DFT results

Within r2SCAN, the bcc W(110) / δ-Ni2Si(010) junction (stack given from the bottom upwards, 9:2 matched surface cells, coherency strain up to 2.1%, azimuthal misorientation 6° between successive crystals' close-packed rows) (remark: an idealized interface) is found to have a Bader charge per area on the lower W (positive = electron loss) of 2.6 e/nm² and an areal net Bader charge of the upper Ni2Si of -2.6 e/nm².

the bcc W(110) / one sheet of graphene / fcc Cu(111) junction (stack given bottom to top, 7:9:9 coincidence cells, strain up to 2.6%, sequential in-plane rotations 6° then 0° of the close-packed rows relative to the layer below, sheet referenced to its zigzag rows) was studied in r2SCAN+rVV10 (remark: an idealized interface), where its Bader charge per area on the lower W (positive = electron loss) equals 4.0 e/nm², its net Bader charge per area of the graphene equals -4.6 e/nm² and its Bader charge transfer per unit area, top Cu (positive when this Cu donates electrons) equals 0.7 e/nm².